According to DFT-HSE06, Ba6Ga2O9 [I4/m] has a calculated band gap of 4.3 eV.
At the DFT-r2SCAN level, tetragonal InGaAl2Sb4 [I-42m] shows a calculated band gap of 0.9 eV.